Cu4Sc2Lu2O4Se3S [I4mm] by GGA-PBEsol (remark: doubtful: the cell and its end members may not have kept one structure) -> mixing energy relative to LuScCu2O2Se2 and LuScCu2O2S2 in the P4mm structure 3.998 meV atom⁻¹